Computed values

BaTi$_2$Nb$_2$O$_6$ (Cmmm, No. 65), O-site F ($\mathrm{F_{O}}$) (6-fold site), substitution level 1/18
functional: r²SCAN
cell parameter a: 5.816 Å
unit cell dimension b: 5.822 Å
c-axis length: 8.181 Å
avg. dopant–NN distance (2 neighbors): 2.125 Å
ΔV$_{atom}$/V$_{atom}$: 0.295 %